Simulation summary

scalar-relativistic Hartree-Fock predicts that an isolated pair of neutral Co and W atoms (lowest electronic state found, relative to the separate atoms) (remark: not checked against measurements; lacks spin-orbit coupling, which matters here) has an interaction energy (1 Å apart) of 135.6 eV, an interaction energy (1.1 Å apart) of 82.88 eV, an interaction energy (1.2 Å apart) of 51.82 eV, an interaction energy (1.3 Å apart) of 33.63 eV, an interaction energy (1.4 Å apart) of 22.97 eV and an interaction energy (1.5 Å apart) of 16.64 eV.